Q: What does LAK on r2SCAN geometries give for S-doped InGaZnO4 (R3m, 1.56% of O sites, 7.7×10²⁰ cm⁻³) (Ga and Zn on distinct layers, neutral supercell dopants, site coordinated by 1 Ga + 3 Zn, host r2SCAN lattice constants, 3m site symmetry, SOC neglected) (remark: not checked against measurements)?
A: The computed band gap of the undoped host is 1.978 eV.

Task: estimate the LAK on r2SCAN geometries result for GaAlAs2 (space group P-4m2) in which S replaces 3.12% of the As atoms (6.8×10²⁰ cm⁻³) (atomically ordered alloy, neutral dopants on a regular lattice, r2SCAN cell of the dopant-free crystal, SOC off) (remark: not checked against measurements).
Answer: computed band gap of the undoped host 1.811 eV